Calculated properties

formula, space group, method, remark, result
MoAs, P-6m2, r²SCAN, without LO-TO splitting, top optical phonon 289 cm⁻¹
YCu4Al, F-43m, MS-B86bl, -, energy of formation -0.30 eV per atom
Cs2NaZnF6, Fm-3m, r²SCAN, without LO-TO splitting, top optical phonon 408 cm⁻¹
Al3GaS2Te4, P1, HSE, doubtful: it includes the strain energy of another functional's geometry, energy of mixing from Ga2STe2 and Al2STe2 in the Imm2 structure 1.068 meV/atom